Computed values

Crystal; Space group; System; Method; Remark; Result
orthorhombic ordered Na2AgBr2.5Cl0.5; Cmmm; -; HSE06; doubtful: it includes the strain energy of another functional's geometry; energy of mixing from Na2AgCl3 and Na2AgBr3 in the I4/mmm structure 8.722 meV/atom
B2 PdAl; Pm-3m; +1.2% biaxial strain in the (001) plane; HSE06; doubtful: the k-mesh, or the interpolation on it, may be too coarse; volume 14.4 Å³ per atom